Simulation summary

formula; symmetry; case; functional; remark; result
AlN; P63mc; ordered alloy with As on 1 of 8 N sites, wurtzite structure, neutral Al8N7As cell of symmetry P3m1, in tension along [0001], other stresses relaxed; RPBE; -; "true tensile stress σ at ε = 10.6% 23.0 GPa; true tensile stress σ at ε = 10.9% 22.9 GPa"
cubic Pt-Al compound PtAl₂; Fm3̄m; fluorite structure, uniaxial tension along [100], all other stress components relaxed; RPBE; past the first instability in r2SCAN; "true tensile stress σ at ε = 40% 29.2 GPa; true tensile stress σ at ε = 42.5% 30.4 GPa; true tensile stress σ at ε = 45% 31.3 GPa; true tensile stress σ at ε = 47.5% 31.9 GPa; true tensile stress σ at ε = 50% 32.3 GPa; true tensile stress σ at ε = 52.5% 32.5 GPa"
monoclinic hafnium oxide HfO₂; P2₁/c; baddeleyite cell with a < b < c and β = 100°, tensile strain along [010] under uniaxial-stress conditions; RPBE; -; true tensile stress σ at ε = 7.8% 16.1 GPa
cubic Ni-Al compound NiAl; Pm3̄m; uniaxial strain ⊥ (111), zero transverse strain; DFT (r2SCAN); past the first instability in r2SCAN; "true tensile stress σ at ε = 33% 29.3 GPa; true tensile stress σ at ε = 36% 28.9 GPa"
InSb; F-43m; in tension along [111], other stresses relaxed; DFT (PBEsol); -; "true tensile stress σ at ε = 15% 7.80 GPa; true tensile stress σ at ε = 17.5% 8.15 GPa; true tensile stress σ at ε = 18.8% 8.19 GPa; true tensile stress σ at ε = 20% 8.15 GPa; true tensile stress σ at ε = 22.5% 7.05 GPa"
Si; Fd3̄m; ordered alloy with C substituting for 1 of 16 Si atoms, F4̄3m Si₁₅C cell, zero net charge, [111] tensile loading, transverse and shear stresses relaxed; DFT (r2SCAN); the structure may change to another form before the highest stress; "true tensile stress σ at ε = 10.6% 15.0 GPa; true tensile stress σ at ε = 11.2% 15.2 GPa; true tensile stress σ at ε = 12.5% 15.5 GPa; true tensile stress σ at ε = 15% 16.5 GPa; true tensile stress σ at ε = 17.5% 16.9 GPa; true tensile stress σ at ε = 18.8% 17.0 GPa"
cubic Rh; Fm3̄m; uniaxial tension along [111] superimposed on a constant hydrostatic pressure of 8 GPa, other stress components relaxed, stress and strain relative to the hydrostatic state; DFT (PBEsol); -; "true tensile stress σ at ε = 1% 5.56 GPa; true tensile stress σ at ε = 2.5% 13.2 GPa; true tensile stress σ at ε = 5% 24.0 GPa; true tensile stress σ at ε = 7.5% 32.6 GPa"
Ge; Fd-3m; in tension along [210], other stresses relaxed; RPBE; -; "true tensile stress σ at ε = 1% 0.96 GPa; true tensile stress σ at ε = 2.5% 2.31 GPa; true tensile stress σ at ε = 5% 4.42 GPa; true tensile stress σ at ε = 7.5% 6.20 GPa; true tensile stress σ at ε = 10% 7.65 GPa; true tensile stress σ at ε = 12.5% 8.89 GPa"
MoS2; P63/mmc; 2H polytype, in tension along [2-1-10], other stresses relaxed; optB88-vdW; the structure may change to another form before the highest stress; "true tensile stress σ at ε = 14.7% 15.2 GPa; true tensile stress σ at ε = 15% 15.4 GPa; true tensile stress σ at ε = 16.2% 15.7 GPa; true tensile stress σ at ε = 17.5% 16.1 GPa; true tensile stress σ at ε = 20% 16.6 GPa; true tensile stress σ at ε = 22.5% 16.6 GPa"
gallium arsenide GaAs; F4̄3m; ordered alloy with Al substituting for 1 of 8 Ga atoms, F4̄3m Ga₇AlAs₈ cell, zero net charge, [111] tensile loading, transverse and shear stresses relaxed; RPBE; -; "true tensile stress σ at ε = 14.2% 9.79 GPa; true tensile stress σ at ε = 15% 9.74 GPa; true tensile stress σ at ε = 16.2% 9.52 GPa; true tensile stress σ at ε = 17.5% 8.88 GPa"
trigonal O₂Si; P3₁21; α-quartz phase, strained along the (101̄0) normal, zero transverse strain; DFT (r2SCAN); -; "true tensile stress σ at ε = 27% 43.3 GPa; true tensile stress σ at ε = 30% 47.4 GPa; true tensile stress σ at ε = 33% 51.0 GPa; true tensile stress σ at ε = 36% 53.9 GPa; true tensile stress σ at ε = 36.8% 54.2 GPa"
cubic cobalt silicide CoSi₂; Fm3̄m; fluorite structure, uniaxial tension along [210], all other stress components relaxed; RPBE; past the first instability in r2SCAN; "true tensile stress σ at ε = 12.5% 15.1 GPa; true tensile stress σ at ε = 15% 17.4 GPa; true tensile stress σ at ε = 17.5% 19.4 GPa; true tensile stress σ at ε = 20% 21.6 GPa; true tensile stress σ at ε = 22.5% 23.6 GPa; true tensile stress σ at ε = 25% 25.3 GPa"
cubic Ir; Fm3̄m; under uniaxial tension along [210], all other stress components relaxed; DFT (r2SCAN); past the first instability in r2SCAN; "true tensile stress σ at ε = 8.8% 32.1 GPa; true tensile stress σ at ε = 10% 32.9 GPa; true tensile stress σ at ε = 11.2% 32.2 GPa; true tensile stress σ at ε = 12.5% 30.5 GPa"
tetragonal Ti-Al compound TiAl; P4/mmm; L10 structure, in tension along [001], other stresses relaxed; DFT (r2SCAN); -; "true tensile stress σ at ε = 1% 1.32 GPa; true tensile stress σ at ε = 2.5% 3.30 GPa; true tensile stress σ at ε = 5% 6.56 GPa; true tensile stress σ at ε = 7.5% 9.62 GPa; true tensile stress σ at ε = 10% 12.4 GPa; true tensile stress σ at ε = 12.5% 15.1 GPa"
hexagonal gallium nitride GaN; P6₃mc; wurtzite phase, under uniaxial tensile stress in the [21̄1̄0] direction; DFT (PBEsol); -; "true tensile stress σ at ε = 1% 2.82 GPa; true tensile stress σ at ε = 2.5% 6.85 GPa; true tensile stress σ at ε = 5% 13.0 GPa; true tensile stress σ at ε = 7.5% 18.5 GPa; true tensile stress σ at ε = 10% 23.2 GPa; true tensile stress σ at ε = 12.5% 27.3 GPa"
hexagonal CSi; P6₃mc; 4H structure, tensile strain applied along [21̄1̄0], other strain components free to relax; RPBE; -; "true tensile stress σ at ε = 1% 4.41 GPa; true tensile stress σ at ε = 2.5% 10.6 GPa; true tensile stress σ at ε = 5% 19.8 GPa; true tensile stress σ at ε = 7.5% 27.7 GPa; true tensile stress σ at ε = 10% 34.4 GPa; true tensile stress σ at ε = 12.5% 39.9 GPa"